DFT results

formula  system  method  remark  forward-barrier shift from zero-point motion with hydrogen [eV]  ZPE correction to E<sub>a</sub>,fwd with D in place of H [eV]  ZPE correction to the reverse activation energy (H) [eV]  ZPE correction to the reverse activation energy (D) [eV]  ZPE correction to the reaction energy (H) [eV]  zero-point energy correction to the reaction energy, with deuterium [eV]
near-interface Si dangling bond with three O neighbours in SiO<sub>2</sub>/Si(001) (model 4)  3.8 Å into the amorphous SiO2 from interface 1, total charge +1, reaction: Si-H + H on an anion → bare Si + H2  r2SCAN  one path at one site in one model; the bonds that change differ from those named; the reactants have a lower arrangement; only H's modes are counted; the same calculation in HSE06 missed its lab check  -0.132  -0.094  0.052  0.037  -0.185  -0.131
regular oxygen atom near the interface of amorphous SiO<sub>2</sub> on β-phase Ga<sub>2</sub>O<sub>3</sub>(-201)  5.7 Å into the amorphous SiO2 from interface 1, total charge +1, reaction: O-H → H on another O, sought towards the channel's middle  r2SCAN  one path at one site in one model; only H's modes are counted; not checked against measurements  -0.128  -0.091  -0.134  -0.095  0.006  0.004
near-interface Ga dangling bond with three As back-bonds at Al<sub>2</sub>O<sub>3</sub>/In<sub>0.5</sub>Ga<sub>0.5</sub>As(110)  1.2 Å into the In0.5Ga0.5As from interface 1, the upper (110) face of In0.5Ga0.5As against Al2O3, total charge +1, reaction: Ga-H → bare Ga + H in a nearby bond  r2SCAN  one path at one site in one model; the bonds that change differ from those named; only H's modes are counted; not checked against measurements  -0.066  -0.047  -0.066  -0.047  0.000  0.000
regular Zr-O bond in the interfacial region of orthorhombic Hf<sub>0.5</sub>Zr<sub>0.5</sub>O<sub>2</sub>(100) on amorphous SiO<sub>2</sub>  0.6 Å into the orthorhombic Hf0.5Zr0.5O2 from interface 1, total charge 0, reaction: Zr-O + H2 → Zr-H + H-O  r2SCAN  one path at one site in one model; only H's modes are counted, with one too many at the saddle; not checked against measurements  0.076  0.054  -0.093  -0.066  0.169  0.119
SiO<sub>2</sub>/Si<sub>0.75</sub>Ge<sub>0.25</sub>(001) interface with the Si<sub>0.75</sub>Ge<sub>0.25</sub> strained to Si  Si dangling bond (backed by two Si and one Ge, a model of the Pb1 centre) near the interface, 1.0 Å into the Si0.75Ge0.25 from interface 1, total charge 0, reaction: Si-H + HCl → Si-Cl + H2  r2SCAN  one path at one site in one model; only H's modes are counted; not checked against measurements  -0.037  -0.026  -0.027  -0.019  -0.010  -0.007
O dangling bond with a single Hf back neighbor near the interface of an amorphous HfO<sub>2</sub> film on monolayer WSe<sub>2</sub>  1.2 Å into the amorphous HfO2 from interface 1, total charge 0, reaction: O-H → bare O + H on a nearby anion  r2SCAN+rVV10  one path at one site in one model; only H's modes are counted, with one too many at the saddle; not checked against measurements  -0.019  -0.013  -0.030  -0.022  0.012  0.008
an O vacancy near the interface of La-doped HfO2/SiO2 on Si(001)  1.8 Å into the amorphous HfO2 from interface 2, the first interface of SiO2 with HfO2, total charge 0, reaction: among the atoms of the O vacancy + H2, a step that breaks La-H, Hf-H and Hf-H and forms La-H, Hf-H and Hf-H  r2SCAN  one path at one site in one model; a more direct path may be much lower; only H's modes are counted; not checked against measurements  -0.030  -0.021  -0.030  -0.021  0.000  0.000
SiO<sub>2</sub>/Si<sub>0.5</sub>Ge<sub>0.5</sub>(001) interface with the Si<sub>0.5</sub>Ge<sub>0.5</sub> strained to Si  Si dangling bond (backed by two Si and one Ge, a centre of the Pb family) near the interface, 0.9 Å into the Si0.5Ge0.5 from interface 1, total charge 0, reaction: Si-H + H2O → Si-OH + H2  r2SCAN  one path at one site in one model; the reactants have a lower arrangement; only H's modes are counted; not checked against measurements  -0.162  -0.115  -0.017  -0.012  -0.145  -0.103